compound	case	functional	remark	initial-state contribution to the gallium 1s binding-energy shift, averaged over the 15 atoms bonded to 4 O and referenced to the average of all gallium atoms [eV]	initial-state contribution to the gallium 1s binding-energy shift, averaged over the 9 atoms bonded to 5 O and referenced to the average of all gallium atoms [eV]
amorphous InGaZnO$_4$ cooled from the melt at 3 K/ps	24 Ga atoms, quenched sample no. 1, free of defects	r²SCAN	not checked against measurements; a learned potential made the glass	-0.05	0.08